Task: estimate the DFT-r2SCAN result for O2SnSr (P4/nmm, No. 129).
Answer: E_f -2.0 eV/atom

Task: estimate the DFT-HSE06 result for CaO3Re (Pnma, No. 62).
Answer: E_f -2.2 eV/atom

Q: What does DFT-r2SCAN give for O5TiZn3 (Pmn2_1, No. 31)?
A: The E_f is -2.2 eV/atom.

Task: estimate the r2SCAN+rVV10 result for F2O2Te (P2_1/c, No. 14).
Answer: E_f -1.6 eV/atom

Task: estimate the r2SCAN+rVV10 result for Cu2Hg2O5Sn (C2/c, No. 15).
Answer: E_f -0.9 eV/atom

Q: What does DFT-r2SCAN give for FeMn2Se3 (P4/nmm, No. 129)?
A: The E_f is -0.7 eV/atom.

Q: What does DFT-r2SCAN give for HfSn3 (Cmmm, No. 65)?
A: The E_f is -0.2 eV/atom.

Q: What does DFT-r2SCAN give for Ag3B7O13Cl (F-43c)?
A: The E_f is -1.9 eV/atom.